First-principles data

formula & space group & case & method & remark & maximum zone-center phonon frequency (no LO-TO splitting) [cm⁻¹] \\
\hline
TaHfCa$_2$Sb$_4$ & P2/m, no. 10 & - & MACE-MPA-0 (machine-learned potential) & without LO-TO splitting & 199 \\
PdMg$_2$ & I4/mmm, no. 139 & with the lattice vectors of Ti$_2$Pd & PBEsol & without LO-TO splitting & 356 \\
CsKPdGe2 & P-6m2, No. 187 & (10-10)-plane biaxial strain: +2% & HSE06 & without LO-TO splitting & 371 \\
Ge$_2$As$_2$Te$_5$ & P$\bar{3}$m1, no. 164 & uniaxial [11$\bar{2}$0] strain of -0.75% & r2SCAN+rVV10 & without LO-TO splitting & 196 \\
chalcopyrite CuBSe$_2$ & - & under biaxial strain of -4.5% in the (100) plane, other dimensions fixed & PBEsol & without LO-TO splitting & 656 \\
CsVS2 & C2/c & - & r2SCAN & doubtful: the run may have ended in a false, metastable or unconverged electronic or spin state; without LO-TO splitting & 468 \\
NbTa$_2$Si$_2$ & P4/mbm, no. 127 & - & HISS & without LO-TO splitting & 494 \\
B20-type manganese monogermanide & - & - & r2SCAN & without LO-TO splitting & 285 \\
MgTlSb & P4/nmm & - & PBEsol & without LO-TO splitting & 226 \\
Al$_4$NSb$_3$ & I$\bar{4}$2m, no. 121 & uniaxial [110] strain of +3% & PBEsol & without LO-TO splitting & 553 \\
Hg$_4$MgSe$_5$ & I$\bar{4}$, no. 82 & - & PBEsol & without LO-TO splitting & 267 \\
ZnMg$_3$O$_4$ & Cmmm, no. 65 & biaxially strained by +2% in the (001) plane & PBEsol & without LO-TO splitting & 536 \\
Cd$_3$Mg$_2$Se$_3$Te$_2$ & R3m, no. 160 & uniaxial [0001] strain of -1.2% & HSE06 & without LO-TO splitting & 317 \\
CuCo$_3$NbTa & R3m, no. 160 & biaxially strained by -1.5% in the (0001) plane & PBEsol & without LO-TO splitting & 398 \\
RhHfLiSi & F$\bar{4}$3m, no. 216 & - & PET-MAD-S 1.6 (machine-learned potential) & without LO-TO splitting & 402 \\
titanium(IV) selenide (TiSe$_2$) & P6$_3$mc, no. 186 & biaxially strained by +1.6% in the (0001) plane & HSE06+D3(BJ) & without LO-TO splitting & 340 \\